1. interstitial H near the SiO₂/Si(111) interface, 2.0 Å from interface 1 on the amorphous SiO₂ side, Fermi level at the Si VBM, H₂ molecules as reference, 1 O neighbours (q = +1), 1 Si neighbours (q = -1): r2SCAN meta-GGA (remark: one site in one model; its rebonding leaves an atom further out short of a bond; the defect moves or rebonds away from this site; not checked against measurements) formation energy of the defect with charge q = 0 1.03 eV
2. SiH₂F adsorbate on Pt(111): r²SCAN+rVV10//rev-vdW-DF2 (remark: the same calculation in rev-vdW-DF2 missed its lab check) formation energy E_f with respect to gaseous HF, SiH₄ and H₂ -2.70 eV
3. an O vacancy near the interface of SiO2 on 4H-SiC(1-100), 1.3 Å into the amorphous SiO2 from interface 1, at a site bonded to 2 Si, Fermi level at the VBM of 4H-SiC, against O2 molecules: HSE06 hybrid DFT (remark: one site in one model; its rebonding leaves an atom further out short of a bond; not converged with the cell's size; not checked against measurements) formation energy of the defect with charge q = +2 5.31 eV
4. adsorbed NH₂NH on Mo(321) with preadsorbed F at 10.8 atoms/nm², surface cell area 1.11 nm²: RPBE//rev-vdW-DF2 (remark: the same calculation in rev-vdW-DF2 missed its lab check on clean surfaces) E_f (vs. NH₃(g), H₂(g)) 1.66 eV, change in E_ads with respect to the pristine surface (positive = less strongly bound) 1.12 eV
5. Hf(cyclo[CCHCHCHCH])(NH)Cl adsorbed on Hf/N-terminated HfN(100): RPBE//rev-vdW-DF2 (remark: the same calculation in rev-vdW-DF2 missed its lab check) formation energy relative to Hf(s), CH₄(g), HCl(g), NH₃(g) and H₂(g) 2.45 eV
6. interstitial H near the Si₂N₂O/Si(001) interface, 0.1 Å from interface 2 on the amorphous Si₂N₂O side, Fermi level at the Si VBM, H₂ molecules as reference, 1 N neighbours (q = +1), 1 Si neighbours (q = -1): HISS (remark: one site in one model; not checked against measurements) formation energy of the defect with charge q = 0 1.18 eV
7. Ir(C2H4)2Cp adsorbed on Ir(211) precovered with 4.4 CO per nm², surface cell area 1.82 nm²: RPBE//rev-vdW-DF2 (remark: the same calculation in rev-vdW-DF2 missed its lab check on clean surfaces) formation energy (against Ir(C2H4)2Cp(g)) -0.35 eV, change in E_ads with respect to the pristine surface (positive = less strongly bound) 1.99 eV
8. CH₂N(CH)CH₂CH₂N adsorbed on the Co/Si-terminated CoSi₂(110) surface: rev-vdW-DF2 (remark: this method missed its lab check) formation energy E_f with respect to gaseous CH₄, NH₃ and H₂ 3.66 eV
9. SiH3SiH2 adsorbed on Rh(111) precovered with 2.5 Me-amd per nm², 1.57 nm² cell, Me-amd: N,N'-dimethylacetamidinate: r²SCAN+rVV10//rev-vdW-DF2 (remark: the same calculation in rev-vdW-DF2 missed its lab check on clean surfaces; an adsorbate has partly split; the slab's lower magnetic state isn't used) E_f (vs. SiH₄(g), H₂(g)) -4.67 eV
10. NH₂ on acac-precovered Ru(10-15) (1.8 acac/nm²), 1.69 nm² cell, acac: acetylacetonate: rev-vdW-DF2 (remark: this method missed its lab check on clean surfaces) E_f (vs. NH₃(g), H₂(g)) -1.38 eV
11. interstitial O near the interface of amorphous Al2O3 on amorphous In3GaZn2O8, 2.5 Å into the amorphous In3GaZn2O8 from interface 2, bonded to 1 Ga + 2 In + 1 Zn at charge +1, bonded to 3 In + 1 Zn at charge -2, Fermi level at the VBM of amorphous In3GaZn2O8, against O2 molecules: HISS (remark: one site in one model; the defect moves or rebonds away from this site; not checked against measurements) formation energy of the defect with charge q = +1 -0.35 eV
12. cyclo[C(CH3)(NCH3)N(CH3)SiH] adsorbed on Ni(111): rev-vdW-DF2 (remark: this method missed its lab check; some starts fell apart, so it may be short-lived) E_form using CH₄, NH₃, SiH₄ and H₂ gases as references 2.78 eV